First-principles data

r2SCAN meta-GGA run on Ca2O16Zr7 (space group R-3) finished: hole effective mass in the ab plane = 2.6 m_e
r2SCAN+rVV10 run on BH8LiN2 (space group Cc) finished: mh* along a = 3.6 m_e, effective mass of holes in the b direction = 8.4 m_e
r2SCAN meta-GGA run on CuLi4NpO6 (space group C2) finished: effective mass of holes in the b direction = 6.2 m_e, m* of holes at 5° from the normal to (100) = 20 m_e, mh* (5° from c) = 46 m_e
r2SCAN meta-GGA run on Al4S7Sn (space group Pmn2_1) finished: hole eff. mass (c direction) = 1.6 m_e, effective mass of holes in the b direction = 2.5 m_e, mh* along a = 12 m_e
r2SCAN meta-GGA run on Cd2O3Sr (space group Immm) finished: mh* along a = 0.72 m_e, hole eff. mass (c direction) = 1.1 m_e, effective mass of holes in the b direction = 3.2 m_e
r2SCAN meta-GGA run on weberite F7MgNa2Sc finished: mh* along a = 12 m_e, effective mass of holes in the b direction = 15 m_e, hole eff. mass (c direction) = 27 m_e
r2SCAN+rVV10 run on Br6CsSb (space group C2/m) finished: hole eff. mass (c direction) = 0.83 m_e, effective mass of holes in the b direction = 10 m_e, hole effective mass perpendicular to the bc plane = 30 m_e
r2SCAN+rVV10 run on KInSnCl4 (space group I4mm) finished: hole effective mass in the ab plane = 0.17 m_e
r2SCAN+U+rVV10 run on Fe2InI8 (space group Cm) finished: effective mass of holes in the b direction = 0.62 m_e, mh* along a = 7.4 m_e
r2SCAN+rVV10 run on FrHTe (space group Amm2) finished: mh* along a = 0.56 m_e, hole eff. mass (c direction) = 2.6 m_e, effective mass of holes in the b direction = 3.2 m_e
r2SCAN+U+rVV10 run on Al2Br6I2Ti (space group C2/m) finished: hole mass along an axis tilted 27° from [10−1] = 26 m_e
r2SCAN meta-GGA run on PuTaO4 (space group P2/c) finished: hole mass along an axis tilted 4° from [101] = 20 m_e, hole mass along an axis tilted 6° from [10−1] = 48 m_e
r2SCAN meta-GGA run on F2KO2V (space group P2_1/m) finished: effective mass of holes in the b direction = 0.67 m_e, hole effective mass along [101] = 18 m_e
r2SCAN+U run on Na2NiO3 (space group Fddd) finished: hole eff. mass (c direction) = 10 m_e, effective mass of holes in the b direction = 11 m_e, mh* along a = 16 m_e
r2SCAN+rVV10 run on CsMg4Sb3 (space group P4/mmm) finished: hole effective mass in the ab plane = 1.4 m_e, hole eff. mass (c direction) = 0.56 m_e
r2SCAN+U+rVV10 run on FrMoBr6 (space group C2/c) finished: hole eff. mass (c direction) = 2.2 m_e, effective mass of holes in the b direction = 2.4 m_e, hole effective mass perpendicular to the bc plane = 3.6 m_e